DFT results

formula  system  theory  remark  valence band edge of the top half of the slab, referenced to the vacuum level [eV]  conduction band edge of the slab's upper half on the absolute (vacuum) scale [eV]
initially bare amorphous HfO2 surface after substitution of 2 Cl for each of 5.0 O atoms per nm²  periodic surface cell, 1.20 nm² in area  r2SCAN+rVV10  a rebuilt layer, which a real surface needn't reach; one patch of a glass that a learned potential made  -8.31  -4.24